## Ga₃Mg₂Ag₂NaS₈ (P2, #3)
HSE06 hybrid DFT results
calculated smallest valence-to-conduction band separation at the same k-point: 2.82 eV
calculated Eg^SOC: 2.75 eV
calculated density: 3.48 g cm⁻³
ΔE vs. competing phases: 39 meV/atom

## NbCuCs₂OTe₃ (P2₁/c, #14)
HSE06 hybrid DFT results
calculated smallest valence-to-conduction band separation at the same k-point: 2.20 eV
calculated Eg^SOC: 2.12 eV